tetragonal Ag3Cu5 (space group I4/mmm, #139); EAM (force field) (remark: doubtful: the cell and its end members may not have kept one structure); ΔE_mix vs. Fm-3m Ag and Fm-3m Cu 110.1 meV per atom